| crystal | symmetry | system | functional | result | experiment |
|---|---|---|---|---|---|
| tetragonal aluminum orthoarsenate | I-4 | - | DFT (r2SCAN) | density 2.82 g/cm³; energy above competing phases 12 meV/atom; cohesive energy 5.10 eV/atom | AlAsO4 (P3121): density 3.25 g/cm³ |
| tetragonal Mn2Si2Sm | I4/mmm | - | DFT (r2SCAN) | density 6.04 g/cm³; energy above competing phases -60 meV/atom; states at Fermi level 0.67 per eV per atom | - |
| orthorhombic Ag2Ba | Imma | - | DFT (LDA) | density 7.69 g/cm³; energy above competing phases -25 meV/atom; states at Fermi level 0.34 per eV per atom | - |
| trigonal calcium perrhenate | P-3m1 | - | DFT (r2SCAN) | density 4.37 g/cm³; energy above competing phases -150 meV/atom; cohesive energy 5.79 eV/atom | CaRe2O8 (phase not stated): density 4.94 g/cm³ |
| CaPdCd2 | Pnma | - | DFT (r2SCAN) | density 6.90 g/cm³; energy above competing phases -15 meV/atom; cohesive energy 2.61 eV/atom; states at Fermi level 0.48 per eV per atom | - |
| 3C-SiC | F-43m | - | DFT (r2SCAN) | density 3.22 g/cm³; energy above competing phases -294 meV/atom; cohesive energy 6.44 eV/atom | density 3.2 g/cm³ (3C, 300 K), cohesive energy 1185 kJ/mol (zinc blende) |
| cubic N64Ta63Zr | Fm-3m | spin polarization neglected | DFT (r2SCAN) | density 15.00 g/cm³; cohesive energy 7.36 eV/atom; states at Fermi level 0.315 per eV per atom | - |
| monoclinic GeO4Sn | P2_1/c | - | DFT (r2SCAN) | density 6.65 g/cm³; energy above competing phases 35 meV/atom; cohesive energy 4.89 eV/atom | - |